Compound, Symmetry, Method, Longitudinal speed of sound in a polycrystal [km/s], Transverse speed of sound in a polycrystal [km/s], Elastic Debye temperature [K]
Ba4Si3GeO12, "P1, #1", PBEsol, 4.574, 2.497, 328.8